formula & system & theory & remark & effective CN in cation plane 1, numbered from the surface inward and averaged over both faces & effective CN in cation plane 2, numbered from the surface inward and averaged over both faces & effective CN in cation plane 3, numbered from the surface inward and averaged over both faces \\
\hline
free-standing (110) slab of tetragonal (P42/nmc) ZrO$_{2}$ with 6 cation layers & indexed with a = 3.6 Å, b = 3.6 Å, c = 5.2 Å, clean (2×1) slab, symmetry fixed & r2SCAN+rVV10 & not checked against measurements; keeps its phase only while its symmetry is held & 5.3 & 6.3 & 6.5 \\